Calculated properties

We ran PBE on the (100) surface plane of orthorhombic Y2AlSi2 (space group Immm) (6.1 Å film) (remark: doubtful) and found that its DOS near EF (about ±0.2 eV) is 0.702 states/eV per atom.
We ran r²SCAN+SOC on the (100) surface plane of monoclinic Au2InSb (space group P2_1/m) (11.2 Å film) (remark: doubtful) and found that its DOS near EF (about ±0.2 eV) is 0.351 states/eV per atom.
When the (001) surface of VO2(B) (space group C2/m) (12.3 Å film) is calculated with r²SCAN+D3(BJ)-ATM, the DOS near EF (about ±0.2 eV) is 0.333 states/eV per atom, the spin polarization around the Fermi energy is 100 % and the maximum site-projected spin moment is 1.044 μ_B.
When a (001) surface slab of Cu3Al2 (about 10 Å thick ({103} on the underlying tetragonal axes)) is calculated with PW91, the DOS near EF (about ±0.2 eV) is 0.318 states/eV per atom.
When a nanosheet of hexagonal TaSe2 (space group P6_3/mmc) (2 layers) is calculated with r²SCAN, the DOS near EF (about ±0.2 eV) is 0.770 states/eV per atom.
When orthorhombic Nb2AsP (space group Imm2) is calculated with PBEsol (remark: doubtful), the DOS near EF (about ±0.2 eV) is 0.174 states/eV per atom and the average electron speed at the Fermi level is 3.135 10⁵ m/s.
When a sheet of NbSeTe (space group P63mc) (3 layers) is calculated with PBE+D3(BJ), the DOS near EF (about ±0.2 eV) is 1.019 states/eV per atom.
We ran PBEsol on the (110) surface plane of tetragonal WMo2 (space group I4/mmm) (11.1 Å film) and found that its DOS near EF (about ±0.2 eV) is 0.751 states/eV per atom.
When the (010) surface plane of orthorhombic Nb3CN2 (space group Immm) (8.9 Å film) is calculated with PBE, the DOS near EF (about ±0.2 eV) is 0.468 states/eV per atom.
We ran PBEsol on the (0001) surface of Fe2Mn (space group P-3m1) (17.9 Å film) (remark: not the ground state; doubtful) and found that its DOS near EF (about ±0.2 eV) is 1.389 states/eV per atom, its spin polarization around the Fermi energy is -8.97 % and its maximum site-projected spin moment is 0.980 μ_B.
We ran RPBE on the (100) surface plane of monoclinic Mn2Fe2Co (space group C2/m) (17.2 Å film) and found that its DOS near EF (about ±0.2 eV) is 1.165 states/eV per atom, its spin polarization around the Fermi energy is 24.83 % and its maximum site-projected spin moment is 3.348 μ_B.
When the (110) surface plane of tetragonal InLiO (space group P4/mmm) (10.4 Å film) is calculated with WC, the DOS near EF (about ±0.2 eV) is 0.146 states/eV per atom.
When a nanosheet of 2H-TaS2 (5 layers) is calculated with r²SCAN+D3(BJ)-ATM, the DOS near EF (about ±0.2 eV) is 0.728 states/eV per atom.
When the (100) surface plane of tetragonal Au3In (space group I4/mmm) (6.2 Å film) is calculated with PBEsol (remark: doubtful), the DOS near EF (about ±0.2 eV) is 0.343 states/eV per atom.
When a (11-20) surface slab of In2PAs (about 10 Å thick ({110} on the underlying cubic axes), with Sb for the outermost In) is calculated with PBEsol, the DOS near EF (about ±0.2 eV) is 0.680 states/eV per atom.
When the (11-20) surface plane of trigonal InBP2 (space group P3m1) (5.5 Å film) is calculated with r²SCAN+SOC, the DOS near EF (about ±0.2 eV) is 0.233 states/eV per atom.